{"formula": "amorphous InGaZnO4", "case": "O atom (bonded to 1 In, 1 Ga and 1 Zn; 3.21 Å from the defect) at interstitial H (charge -1; as H on metal; nearest metals In at 1.9 Å, In at 2.0 Å, Ga at 3.2 Å, Ga at 3.3 Å and Ga at 3.4 Å)", "xc": "r2SCAN", "remark": "such values missed their lab check; a learned potential made the glass; usually not the lowest form at this charge; includes a lasting rearrangement of the glass", "quadrupole coupling C_Q of ¹⁷O [MHz]": 5.21, "field-gradient asymmetry η": 0.46}